crystal & theory & height of Cu above the clean surface's top atoms [Å] & displacement of Cu from the lattice site [Å] & distance from Cu to the nearest Ni [Å] & distance from Cu to the nearest Al [Å] & Bader charge of Cu [e] & largest displacement of a host atom [Å] \\
\hline
one Cu atom replacing one Al atom 2.9 Å under the Al-terminated (100) face of NiAl & rev-vdW-DF2 & -2.82 & 0.03 & 2.56 & 2.66 & -0.16 & 0.17 \\